Q: What does DFT-LDA give for ordered TaW$_{0.5}$Mo$_{0.5}$N$_2$ (space group P3m1) (pressurized to 4 GPa)?
A: The theoretical band gap is 0.00 eV.